{"compound": "4H-silicon carbide", "system": "F_i–O_i center, 4H polytype, charge 0, spin 1/2, about Cs symmetry, nucleus: C with 1 O at 1.40 Å and 3 Si at 1.84 to 2.22 Å, with the most spin", "method": "DD-PBE0 on HSE06 geometries", "remark": "this charge is never the stable one", "carbon-13 contact hyperfine coupling [MHz]": 101, "¹³C anisotropic hyperfine parameter b (A∥ = a + 2b) [MHz]": 63.7, "site spin magnetisation (Voronoi-cell integration) [electrons]": 0.602}
{"compound": "α-quartz SiO2", "space_group": "P3221", "system": "C on O's site, charge +1, spin 1/2, about C1 symmetry, nucleus: C with 1 O at 1.38 Å and 2 Si at 1.84 to 1.85 Å, part of the defect and with the most spin", "method": "hybrid DFT (HSE06)", "remark": "this charge is never the stable one", "carbon-13 contact hyperfine coupling [MHz]": 109, "¹³C anisotropic hyperfine parameter b (A∥ = a + 2b) [MHz]": 67.5, "site spin magnetisation (Voronoi-cell integration) [electrons]": 0.723, "spin-up minus spin-down s occupation in the atom's PAW sphere [electrons]": 0.028, "p-orbital spin population in the atom's PAW sphere [electrons]": 0.359}
{"compound": "monoclinic hafnium dioxide", "system": "C_O defect, charge +1, spin 1/2, on the O site with 3 Hf at a mean 2.08 Å, about C1 symmetry, nucleus: C with 1 O at 1.46 Å and 2 Hf at 2.14 to 2.20 Å, part of the defect and with the most spin", "method": "PBEsol on HSE06 geometries", "carbon-13 contact hyperfine coupling [MHz]": 68.4, "¹³C anisotropic hyperfine parameter b (A∥ = a + 2b) [MHz]": 58.5, "site spin magnetisation (Voronoi-cell integration) [electrons]": 0.661}
{"compound": "β-gallia", "space_group": "C2/m", "system": "C_O–F_O center, charge 0, spin 1/2, on the O site with 3 Ga at a mean 1.91 Å and the O site with 3 Ga at a mean 1.87 Å, about C1 symmetry, nucleus: C with 3 Ga at 1.87 to 1.89 Å, part of the defect and with the most spin", "method": "PBEsol on HSE06 geometries", "remark": "this charge is never the stable one", "carbon-13 contact hyperfine coupling [MHz]": 69.2, "¹³C anisotropic hyperfine parameter b (A∥ = a + 2b) [MHz]": 66.4, "site spin magnetisation (Voronoi-cell integration) [electrons]": 0.765}